1. TaAs2PO10 (Fmmm), at 8 GPa: r2SCAN meta-GGA lattice constant a 6.530 Å, lattice constant b 7.002 Å, lattice constant c 11.50 Å, density 6.591 g/cm³, mean distance to the nearest neighbour 1.721 Å
2. tetragonal MgCoPtIn (No. 123): r2SCAN meta-GGA lattice constant a 4.226 Å, lattice constant c 13.67 Å, density 10.70 g/cm³, mean distance to the nearest neighbour 2.691 Å
3. triclinic C12H24N2S2 (No. 2), at 3 GPa: r2SCAN+D3(BJ) lattice constant a 4.235 Å, lattice constant b 5.788 Å, lattice constant c 13.38 Å, density 1.444 g/cm³, mean distance to the nearest neighbour 1.123 Å, shortest distance from S to its first shell of neighbours 1.665 Å
4. monoclinic Ga5AlN2As4 (No. 8), -1.5% uniaxial strain along [001]: r2SCAN meta-GGA lattice constant a 16.09 Å, lattice constant b 3.744 Å, lattice constant c 7.464 Å, density 5.335 g/cm³, mean distance to the nearest neighbour 2.158 Å, shortest distance from As to its first shell of neighbours 2.362 Å
5. monoclinic LiCdInSe3 (No. 8), +1% biaxial strain in the (010) plane: HSE06 hybrid DFT lattice constant a 14.25 Å, lattice constant b 4.208 Å, lattice constant c 6.087 Å, density 4.737 g/cm³, mean distance to the nearest neighbour 2.577 Å, shortest distance from Cd to its first shell of neighbours 2.629 Å
6. MnZrO3 (R3c), +1.5% biaxial strain in the (0001) plane: r2SCAN meta-GGA lattice constant a 5.473 Å, lattice constant c 14.24 Å, density 5.237 g/cm³, mean distance to the nearest neighbour 2.075 Å, shortest distance from Mn to its first shell of neighbours 2.124 Å, longest distance from Mn to its first shell of neighbours 2.345 Å
7. trigonal RuIr2Co2 (No. 164), spins parallel: DFT (PBEsol) lattice constant a 2.650 Å, lattice constant c 10.42 Å, density 15.81 g/cm³, mean distance to the nearest neighbour 2.527 Å
8. orthorhombic Ta3Rh5 (No. 65), +1.2% biaxial strain in the (010) plane: r2SCAN meta-GGA lattice constant a 7.666 Å, lattice constant b 8.019 Å, lattice constant c 4.011 Å, density 14.24 g/cm³, mean distance to the nearest neighbour 2.693 Å, shortest distance from Ta to its first shell of neighbours 2.656 Å